Compound	System	Functional	Remark	Final-state (screening) part of the Al 2p shift (relative to the same atom without the defect) [eV]
amorphous Al2O3/amorphous InGaZnO4 heterostructure	Al atom (bonded to 4 O at 1.74 to 1.81 Å; 3.0 Å from the defect's centre; 1.3 Å into the amorphous Al2O3 from the interface) at an O vacancy (charge +2; 2.0 Å into the amorphous Al2O3 from the interface) in a stack	PBEsol ΔSCF on HSE06 geometries	atoms' shifts narrowly missed their lab check; one small model of the interface; includes a wider rearrangement of the stack; the frozen core made Al's shifts 12% off in test molecules	-0.01